A Pb_Ga center (site 1 of 4) in Ga4InBP6 (space group P1, #1) (1-in-8 replacement) was studied in PBEsol+D3(BJ) (remark: doubtful: it includes the strain energy of another functional's geometry), where its substitution energy equals 2.2 eV.
Within DFT-r2SCAN, the (100) SrB2C2 surface (space group I4/mcm, #140) (10.8 Å thin film) is found to have a surface energy γ of 1.9 J/m^2.